compound; space group; case; theory; remark; result
low quartz (SiO₂); -; Ge_Si–Kᵢ pair, charge 0, spin 1/2, about C1 symmetry, nucleus: O with 1 Si at 1.59 Å, 1 Ge at 1.90 Å and 1 K at 2.56 Å, 1.9 Å from the atom with the most spin; r2SCAN on HSE06 geometries; this charge is never the stable one; "e²qQ/h for ¹⁷O -4.20 MHz; spin-up minus spin-down electron count in the atom's Voronoi cell 0.168 electrons"
c-In₂O₃; -; Cr_In, charge +2, spin 1/2, on the In site with 6 O at a mean 2.19 Å, about C2 symmetry, nucleus: O with 1 Cr at 1.82 Å and 3 In at 2.32 to 2.36 Å, 1.82 Å from the atom with the most spin, mean of 2 alike; PBEsol on HSE06 geometries; the sign means little, as η is near 1; e²qQ/h for ¹⁷O 3.01 MHz
monoclinic HfO₂; P2₁/c, no. 14; N_O–Nb_Hf pair, charge +1, spin 1/2, on the O site with 3 Hf at a mean 2.08 Å, about C1 symmetry, nucleus: O with 3 Hf at 2.02 to 2.16 Å, 2.8 Å from the atom with the most spin; r2SCAN on HSE06 geometries; this charge is never the stable one; "e²qQ/h for ¹⁷O 0.80 MHz; spin-up minus spin-down electron count in the atom's Voronoi cell 0.032 electrons"
alpha-quartz GeO₂; -; Al_Ge–V_O pair, charge 0, spin 1/2, about C1 symmetry, nucleus: O with 2 Ge at 1.74 to 1.78 Å, 1.78 Å from the atom with the most spin; PBEsol on HSE06 geometries; the sign means little, as η is near 1; e²qQ/h for ¹⁷O -6.40 MHz
monoclinic ZrO₂; P2₁/c, no. 14; Pb_Zr, charge -1, spin 1/2, about C1 symmetry, nucleus: O with 2 Zr at 2.00 to 2.10 Å and 1 Pb at 2.19 Å, 2.19 Å from the atom with the most spin; r2SCAN on HSE06 geometries; this charge is never the stable one; "e²qQ/h for ¹⁷O -2.67 MHz; spin-up minus spin-down electron count in the atom's Voronoi cell 0.092 electrons"
alpha-Al2O3; R-3c; Cl on O's site next to Ge on Al's site, charge -1, spin 1/2, about C1 symmetry, nucleus: O with 4 Al at 1.87 to 1.99 Å, 2.78 Å from the atom with the most spin, mean of 2 alike; r2SCAN on HSE06 geometries; -; "e²qQ/h for ¹⁷O 2.37 MHz; spin-up minus spin-down electron count in the atom's Voronoi cell 0.053 electrons"
cubic Y₂O₃; Ia3̄, no. 206; Al_Y–N_O pair, charge +2, spin 1/2, on the Y site with 6 O at a mean 2.28 Å, about C1 symmetry, nucleus: O with 1 N at 1.39 Å and 3 Y at 2.27 to 2.54 Å, 1.39 Å from the atom with the most spin; r2SCAN on HSE06 geometries; -; "e²qQ/h for ¹⁷O -11.4 MHz; spin-up minus spin-down electron count in the atom's Voronoi cell 0.177 electrons"
ordered Hf₀.₅Zr₀.₅O₂; Pc, no. 7; N_O–N_O pair, polar orthorhombic phase, Hf and Zr in alternate (001) planes, charge +1, spin 1/2, on the O site with 1 Hf and 2 Zr at a mean 2.11 Å and the O site with 1 Hf and 2 Zr at a mean 2.11 Å, about C1 symmetry, nucleus: O with 2 Hf at 2.13 to 2.25 Å and 2 Zr at 2.13 to 2.26 Å, 3.13 Å from the atom with the most spin; r2SCAN on HSE06 geometries; -; "e²qQ/h for ¹⁷O -0.88 MHz; spin-up minus spin-down electron count in the atom's Voronoi cell 0.008 electrons"
anatase TiO₂; I4₁/amd, no. 141; Co_Ti, charge +1, spin 1, about Cs symmetry, nucleus: O with 1 Co at 1.80 Å and 2 Ti at 2.20 to 2.40 Å, 1.8 Å from the atom with the most spin; r2SCAN on HSE06 geometries; a lower, rearranged state exists; "e²qQ/h for ¹⁷O -7.32 MHz; spin-up minus spin-down electron count in the atom's Voronoi cell 0.769 electrons"
cubic diamond (C); -; Ge_C–O_C pair, charge -1, spin 1/2, about C1 symmetry, nucleus: O with 1 C at 1.31 Å and 1 Ge at 1.71 Å, part of the defect, 1.88 Å from the atom with the most spin; PBEsol on HSE06 geometries; the sign means little, as η is near 1; e²qQ/h for ¹⁷O -8.38 MHz
wurtzite ZnO; P6₃mc, no. 186; S_O, charge +1, spin 1/2, about C1 symmetry, nucleus: O with 4 Zn at 1.96 to 1.98 Å, 3.24 Å from the atom with the most spin; r2SCAN on HSE06 geometries; "this charge is never the stable one; not fully relaxed; probably depends on the cell's size; sensitive to the k-mesh"; "e²qQ/h for ¹⁷O -1.15 MHz; spin-up minus spin-down electron count in the atom's Voronoi cell 0.019 electrons"
beta-Ga2O3; C2/m; Ca on Ga's site next to Fe on Ga's site, charge -1, spin 5/2, on the Ga site with 6 O at a mean 2.00 Å and the Ga site with 6 O at a mean 2.00 Å, about C1 symmetry, nucleus: O with 2 Ga at 1.82 to 1.92 Å and 1 Fe at 1.98 Å, 1.98 Å from the atom with the most spin; r2SCAN on HSE06 geometries; the sign means little, as η is near 1; e²qQ/h for ¹⁷O 3.93 MHz
hafnon (HfSiO₄); -; P_Si–Hᵢ pair, charge -1, spin 1/2, about C1 symmetry, nucleus: O with 1 P at 1.70 Å and 2 Hf at 2.10 to 2.11 Å, 1.7 Å from the atom with the most spin; r2SCAN on HSE06 geometries; this charge is never the stable one; "e²qQ/h for ¹⁷O -3.60 MHz; spin-up minus spin-down electron count in the atom's Voronoi cell 0.069 electrons"
MgO; Fm-3m; B on Mg's site next to Ti on Mg's site, charge +2, spin 1/2, about C1 symmetry, nucleus: O with 1 Ti at 1.97 Å and 4 Mg at 2.03 to 2.12 Å, 1.97 Å from the atom with the most spin; r2SCAN on HSE06 geometries; -; "e²qQ/h for ¹⁷O 1.02 MHz; spin-up minus spin-down electron count in the atom's Voronoi cell -0.002 electrons"